DFT results

compound & method & remark & energy change on moving the defect from bulk NiSi to the boundary (negative if energetically favourable) [eV] \\
\hline
diffusion of the Ni self-interstitial along the (110) twin boundary in MnP-type NiSi & DFT-PBEsol & not checked against measurements & -0.08 \\